* low-density amorphous structure of InGaZnO₄ at 5.24 grams per cubic centimetre, O atom (bonded to 2 In and 1 Zn at 1.95 to 2.07 Å), quenched structure 1, no defects: HSE06 on r²SCAN geometries (remark: such values missed their lab check; a learned potential made the glass) quadrupole coupling C_Q of ¹⁷O 5.29 MHz